Zn3S2Te (space group I-4m2), -4.5% biaxial strain in the (001) plane, other dimensions held
functional: Stillinger-Weber (force field)
remark: without LO-TO splitting
highest phonon wavenumber at q = 0 (without LO–TO splitting): 493 1/cm

Sc$_4$Y$_3$N$_7$ (space group C2/m, No. 12), C2/m order with 48% unlike pairs
functional: PET-OMAD-S (machine-learned potential)
remark: without LO-TO splitting
highest phonon wavenumber at q = 0 (without LO–TO splitting): 630 1/cm